DFT results

Within GGA-PBEsol, the point defect V_Cl⁰ in Cs₂CoNiCl₆ (#164) (supercell size: 30 atoms) is found to have a net spin magnetization integrated over the cell of 14 μ_B and a maximum spin magnetic moment on a single atom of 2.477 μ_B. Within SCAN, a neutral Li interstitial in Li8PbO6 (R-3) (30-atom cell) is found to have a net spin magnetization integrated over the cell of 0.999 μ_B and a maximum spin magnetic moment on a single atom of 0.216 μ_B.